r²SCAN on r²SCAN+rVV10 geometries predicts that a vacuum-separated ZrO2 (101) slab containing 6 cation planes and constructed from the tetragonal structure (space group P42/nmc) (indexed on a 3.6 × 3.6 × 5.2 Å cell, with 2 H2O taken up on each face, doped with 2 N for O and 1 O vacancy per 45 Å² cell, dopants in the middle layers) (remark: not checked against measurements) has a N solution energy E_sol (NH3 as source, H2O as by-product) of 2.929 eV per N.